## InGaZnO₄ (amorphous, quench rate = 3 K/ps), In atom (with a share of the trapped electrons; neighbours O at 2.17, 2.20 and 2.31 Å; nearest metal In at 3.01 Å; 1.66 Å from the defect) at an O vacancy (charge 0; the missing O was bonded to 3 In; nearest metals In at 1.7 Å, In at 2.1 Å, In at 2.4 Å, Ga at 2.9 Å and Ga at 3.5 Å)
DFT-r2SCAN results
remark: not checked against measurements; a learned potential made the glass; with the core hole its sign may differ
ΔEB(In 1s, initial state) with respect to the pristine-film In average: 0.42 eV
ΔEB(In 1s, initial state) with respect to the same site in the defect-free cell: 0.28 eV

## bare Ru(0001), reaction HfCp(NMe2)3 → C11H22HfN3* + H* (by C-H scission; HfCp(NMe2)3 = (cyclopentadienyl)tris(dimethylamido)hafnium) at a full inhibitor layer of benzaldehyde (bound by benzaldehyde → C7H5O* + ½ H2; 2.5 per nm²), 1.57 nm² cell, gas at 10 Pa
transition-state theory on r²SCAN+rVV10 results
remark: not checked against measurements; a product has no bond to the surface, and might desorb; with estimated vibrations
log10(k_−1/s⁻¹) for the reverse step at 250 °C: 8.8

## clean molybdenum (110) surface, bis(ethylbenzene)molybdenum adsorbed on a full inhibitor layer of butanal (bound by butanal → C4H7O* + ½ H2; 5.9 per nm²), 1.54 nm² surface unit cell
transition-state theory on optB88-vdW//r²SCAN+rVV10 results
remark: not checked against measurements; with estimated vibrations
log10[k_des,mol (s⁻¹)] at 150 °C: 9.4
log10[k_des,mol (s⁻¹)] at 250 °C: 11.2
log10[k_des,mol (s⁻¹)] at 350 °C: 12.3

## a-Si₃N₄ slab terminated by NH₂ (4.3 nm⁻²) and NH (4.3 nm⁻²), reaction [C4H7O2]* + Ru(tmm)(CO)3 → [C4H7O2]Ru(tmm)(CO)2* + CO (Ru(tmm)(CO)3 = tricarbonyl(trimethylenemethane)ruthenium) at a full inhibitor layer of butanoic acid (bound by nPrCOOH + NH2* → C4H7O2* + NH3; 4.3 per nm²), less one molecule per cell,, supercell area 1.16 nm², p_gas = 10 Pa
transition-state theory on rev-vdW-DF2//r²SCAN+rVV10 results
remark: not checked against measurements; an unconfirmed saddle; its edge-sharing tetrahedra may be unusually reactive; one patch of a glass that a learned potential made; the slab has a lower form; with estimated vibrations
Arrhenius activation energy at 250 °C, relative to the adsorbed state: 2.18 eV
log10 of the rate constant from the adsorbed state in s⁻¹ at 250 °C: -7.6
log10(k_−1/s⁻¹) for the reverse step at 250 °C: 10.0
log10 γ (γ = reaction probability per collision) at 250 °C: -21.0